monoclinic HfO<sub>2</sub>, nearest-neighbor C<sub>O</sub>–Y<sub>Hf</sub> pair
functional: r²SCAN
lowest energy found relative to the nearest pair (charge -3, 4.6 Å apart): -0.51 eV
lowest energy found relative to the nearest pair (charge -3, 4.92 Å apart): -0.65 eV

GaN, nearest-neighbor Al<sub>Ga</sub>–Al<sub>Ga</sub> pair
functional: r²SCAN
lowest energy found relative to the nearest pair (charge 0, 4.5 Å apart): -0.01 eV

diamond cubic Si (space group Fd-3m), B on Si's site next to B on Si's site
functional: r²SCAN
lowest energy found relative to the nearest pair (charge -2, 3.85 Å apart): -0.60 eV
lowest energy found relative to the nearest pair (charge -2, 4.52 Å apart): -0.75 eV
lowest energy found relative to the nearest pair (charge -2, 5.45 Å apart): -0.79 eV